Simulation summary

Formula  Symmetry  Case  Method  Result  measured
TaNbO5  P2/m  +1.5% shear strain between [001] and [010]  HSE06@PBE  computed smallest direct gap 3.838 eV  -
hexagonal zirconium nitride  P63/mmc  P63/mmc symmetry prior to optimization  DFT (PBEsol)  mass per unit volume 7.455 g/cc; nearest-neighbor distance averaged over all atoms 2.273 angstrom; cell parameter a 3.158 angstrom; unit-cell parameter c 5.429 angstrom; smallest separation between any zirconium atom and another atom 2.273 angstrom  ZrN (cubic, Fm-3m): density = 7.09 g/cm³ (298 K)
monoclinic SnBaP2O8  C2/m  -  vdW-DF-C09  CBM effective mass 0.68 m0  -
Mg2PCl  P-6m2  -  r2SCAN meta-GGA  CBM effective mass 0.32 m0  -
tetragonal cadmium zinc sulfide (CdZnS2)  P-4m2  keeping the CdZnSe2 lattice  PET-MAD-S 1.6 (machine-learned potential)  VRH shear modulus G 23.67 GPa; Hill Young's modulus E_H 57.50 GPa; elastic stiffness coefficient c11 68.75 GPa; elastic stiffness coefficient c12 7.87 GPa; elastic stiffness coefficient c13 23.05 GPa; elastic stiffness coefficient c33 56.70 GPa  -
InAlAsSb  Pmm2  -0.5% biaxial strain in the (001) plane  DFT (PBEsol)  cell volume per atom 29.0 Å³ per atom  -
WAs2  C2/m  -  DFT (PBE)  cell volume per atom 17.3 Å³ per atom  -
monoclinic hafnium titanium zirconium nitride (HfTi2ZrN4)  P2/m  -  DFT (PBE)  computed bandgap energy 0.00 eV  -